DFT results

RbKUBr6 [P-31c] | r2SCAN+U | hole effective density of states (Nv) at 300 K: 1.7e+21 per cm³ | energy separation to the next valence band of the same spin: 0.00 eV | splitting between the highest spin-up and highest spin-down valence states: 0.81 eV
Ir4 Sc1 Y1 [F-43m, #216] | DFT (r2SCAN) | Y 4d partial density of states at the Fermi level per eV per Y atom: 0.46 | Sc 3d partial density of states at the Fermi level per eV per Sc atom: 0.48 | Ir 5d partial density of states at the Fermi level per eV per Ir atom: 0.57
U2VS6 [P21/c] | DFT (r2SCAN) | resistivity–mean free path product along the worst axis: 286 ×10⁻¹⁶ Ω m² | current spin polarization: 98 %
Cu1 Y2 Zn16 [R3m, #160] | DFT (r2SCAN) | g(E$_{F}$): 0.26 per eV per atom